DFT results

crystal  symmetry  case  theory  remark  result  experiment
triclinic Zn<sub>3</sub>(PO<sub>4</sub>)<sub>2</sub> (zinc orthophosphate)  P-1, No. 2  -  r2SCAN  -  density 4.45 g/cm³; energy above competing phases 11 meV/atom; cohesive energy 4.73 eV/atom  Zn3(PO4)2 (monoclinic): density = 4 g/cm³ (288 K)
triclinic Al<sub>2</sub>Ge<sub>2</sub>O<sub>7</sub>  P1, No. 1  -  PBEsol  -  shear modulus 95 GPa; Young's modulus 240 GPa  -
tetragonal Fe-Zn-Ga compound Fe<sub>2</sub>ZnGa  P4/mmm, No. 123  -  r2SCAN  -  formation energy -0.07 eV/atom  -
cubic Ba-Sn compound Ba<sub>2</sub>Sn  Fm-3m, No. 225  -  r2SCAN  -  bulk modulus 21 GPa  -
rhombohedral ordered NiSe<sub>0.5</sub>S<sub>0.5</sub>  R-3m, No. 166  -  r2SCAN+rVV10  -  magnetic moment 0.00 μB/atom  -
monoclinic Co<sub>3</sub>Sn<sub>3</sub>As<sub>4</sub> (cobalt tin arsenide)  C2, No. 5  -  r2SCAN+rVV10  -  calculated band gap 0.00 eV  -
orthorhombic Sr<sub>2</sub>LaSi (strontium lanthanum silicide)  Cmcm, No. 63  -  r2SCAN  the magnetic order is undecided  magnetic moment 0.14 μB/atom  -
CrB-type manganese monoboride  -  double counting: fixed, bands: r2scan, kelvin: 600  r2SCAN+DMFT at 600 K with a fixed double counting  -  magnetic ions' share of the states at the poorer edge of the gap by DMFT, taken as 0 if there is no gap or a wide band sets it 0.00 %  -
Co2Rh  P63/mmc  (21-30) surface  r2SCAN  -  work function 4.45 eV  -
monoclinic TlPb<sub>2</sub>O<sub>2</sub>I  P2<sub>1</sub>/m, No. 11  -  HSE06  -  calculated band gap 2.87 eV  -
tetragonal Ni-Pt compound NiPt  I4<sub>1</sub>/amd, No. 141  (2 1 3) facet  r2SCAN  -  work function 4.96 eV  -
rhombohedral CaAl<sub>2</sub>P<sub>2</sub>Te  R3m, No. 160  -  AFQMC on cohesion (against r2SCAN)  -  correction by AFQMC to the cohesive energy 0.00 eV per atom  -